Calculated properties

| Formula | Symmetry | System | Functional | Remark | Substitution energy [eV] |
|---|---|---|---|---|---|
| monoclinic Cd3MgS3Te | #8 | substitutional arsenic on the tellurium site (next to 3 Cd and 1 Mg), 1 in 4 | HSE06 | doubtful: it includes the strain energy of another functional's geometry | 1.68 |
| CaNiAsN | P4/nmm | Ba substituting for Ca, 1 in 8 | r²SCAN+SOC | - | 0.95 |
| L12 SnPt3 | - | substitutional gold on the tin site, 1 in 8 | r²SCAN+SOC | - | 1.57 |
| scheelite-type ZrGeO4 | - | substitutional scandium on the germanium site, 1 in 8 | r2SCAN | - | -2.36 |
| tetragonal Ga2Rh4FeCr | #123 | substitutional palladium on the rhodium site, 1 in 16 | MACE-MPA-0 (machine-learned potential) | - | 0.37 |
| CaPd6Bi | P4/mmm | Sc substituting for Ca, 1 in 4 | HSE06 | - | -1.51 |
| TeSe2 | - | P substituting for Se in a sheet, 1 in 24 | N12 | doubtful: it includes the strain energy of another functional's geometry | 0.89 |
| monoclinic Sn3Bi2As6 | #8 | substitutional lead on the tin site (site 3 of 3), 1 in 9 | r2SCAN | doubtful: this method may have relaxed the cell to another structure than the given one | -0.21 |
| hexagonal GaInHf4N2 | #187 | substitutional carbon on the nitrogen site, 1 in 8 | HSE06 | - | 0.87 |
| SrMg4Ge3 | P4/mmm | K substituting for Sr, 1 in 4 | MACE-MPA-0 (machine-learned potential) | - | 1.20 |
| monoclinic BiTl2ScS4 | #10 | substitutional selenium on the sulfur site (6-fold site), 1 in 16 | HSE06 | doubtful: it includes the strain energy of another functional's geometry | 0.10 |
| cubic Zn4ScCa | #216 | substitutional silver on the zinc site, 1 in 16 | HSE06 | - | 0.11 |
| monoclinic Sn2Ag5Au5 | #12 | substitutional indium on the tin site, 1 in 6 | r²SCAN+rVV10 | - | -0.38 |
| monoclinic Zn5CdSe6 | #8 | substitutional tellurium on the selenium site (site 1 of 6), 1 in 18 | HSE06 | doubtful: it includes the strain energy of another functional's geometry | 0.53 |
| tetragonal TiMg2O4 | #91 | substitutional gold on the magnesium site (4-fold site), 1 in 8 | r2SCAN | - | 7.75 |
| orthorhombic PtSi | Pnma | Sn substituting for Pt, 1 in 16 | rMS-RPBEl | doubtful: it includes the strain energy of another functional's geometry | 4.30 |
| zinc-blende HgS | - | substitutional palladium on the mercury site, 1 in 16 | r2SCAN | - | 1.09 |
| rhombohedral AlBiO3 | #161 | substitutional copper on the bismuth site, 1 in 8 | PBEsol | - | 3.83 |
| monoclinic CaGe2O5 | - | substitutional arsenic on the germanium site (6-fold site), 1 in 8 | r²SCAN+D3(BJ)-ATM | - | 3.27 |
| tetragonal Ga2PdPtCa | #119 | substitutional aluminum on the gallium site, 1 in 10 | BEEF-vdW | doubtful: it includes the strain energy of another functional's geometry | -0.21 |
| tetragonal RuMoNb6 | #139 | substitutional gold on the ruthenium site, 1 in 4 | r²SCAN+SOC | - | 0.92 |
| tetragonal Co3WTi4 | #123 | substitutional zirconium on the titanium site (next to 4 Co, 6 Ti and 4 W), 1 in 16 | r²SCAN+SOC | doubtful: it includes the strain energy of another functional's geometry | 0.68 |
| WMoS2Se2 | Pmn21 | Ta substituting for W, 1 in 4 | PBEsol | doubtful: it includes the strain energy of another functional's geometry | -0.56 |
| bridgmanite (MgSiO3) | - | substitutional hafnium on the magnesium site, 1 in 8 | HSE06 | doubtful: it includes the strain energy of another functional's geometry | 5.82 |